We ran SevenNet-l3i5 (machine-learned potential) on monoclinic PdNiSi2 (space group P21/m, No. 11) and found that its volume is 13.7 Å³/atom.

When orthorhombic hafnium titanate (space group Pmmn, No. 59) is calculated with GGA-PBE, the volume is 10.8 Å³/atom.

We ran GGA-PBE on orthorhombic PbSi2CGe2 (space group Imm2, No. 44) (at the lattice parameters of SnSi2CGe2) and found that its density of states within about 0.2 eV of the Fermi level is 0.271 states/eV per atom.

When monoclinic GeHf2N4 (space group Pm, No. 6) is calculated with GGA-PBEsol, the volume is 14.7 Å³/atom.

When trigonal InGaPAs (space group P3m1, No. 156) (+2.4% (0001) biaxial strain, out-of-plane dimension fixed) is calculated with LDA (remark: without LO-TO splitting), the highest zone-center phonon frequency is 314 cm-1.

When rhombohedral RuIrSi4 (space group R-3m, No. 166) is calculated with GGA-PBE (remark: doubtful), the lattice constant a is 4.018 Å and the lattice constant c is 19.86 Å.

Experiment gives TiFeO3 (R-3) an ordered moment of 4 μB (for Fe, approximate, neutron diffraction). We ran LDA on lithium niobate-type TiFeO3 and found that its density of states within about 0.2 eV of the Fermi level is 0.433 states/eV per atom, its spin polarisation near the Fermi level is -99.43 % and its largest spin moment on one atom is 3.339 μB.

When PbSe (space group Pm-3m) is calculated with LDA (remark: doubtful), the density of states within about 0.2 eV of the Fermi level is 0.439 states/eV per atom.

We ran LDA on monoclinic RuNiGe2 (space group P21/m, No. 11) (ε_biax = +2.4% in the (001) plane) and found that its theoretical band gap is 0.00 eV.

We ran GGA-PBE on trigonal Cd2ZnS2Se (space group P3m1, No. 156) and found that its shear modulus (Hill average) is 19.19 GPa, its Young's modulus (Hill average) is 51.39 GPa, its elastic constant C11 is 80.34 GPa, its elastic constant C12 is 37.98 GPa and its elastic constant C13 is 36.26 GPa.

When trigonal AlBNP (space group P3m1, No. 156) (ε_biax = +2% in the (0001) plane) is calculated with GGA-PBE, the strain normal to the (0001) plane is -0.567 %.

When trigonal InGa3P3As (space group P3m1, No. 156) is calculated with GGA-PBE, the theoretical smallest direct gap is 0.558 eV.

Measurements on CuGaO2 (R-3m) find a density of 6.034 g/cm³ (X-ray). When trigonal copper(I) gallium oxide (space group P3m1, No. 156) is calculated with GGA-PBEsol, the lattice constant a is 3.184 Å, the lattice constant c is 5.416 Å, the density is 5.770 g/cm³ and the mean distance to the nearest neighbour is 1.899 Å.

We ran r²SCAN on orthorhombic CrMnO4 (space group Cmmm, No. 65) (remark: doubtful: it includes the strain energy of another functional's geometry) and found that its formation energy is -2.05 eV/atom.

We ran PBE+U on monoclinic MnSbO3F (space group P21/c, No. 14) and found that its formation energy is -2.12 eV/atom.

We ran PET-MAD-S 1.6 (machine-learned potential) on TaWN2 (space group P-6m2) (-2.25% biaxial strain in the (10-10) plane) and found that its energy relative to the unstrained cell is 20.29 meV/atom and its mean in-plane stress, positive in tension is -14.29 GPa.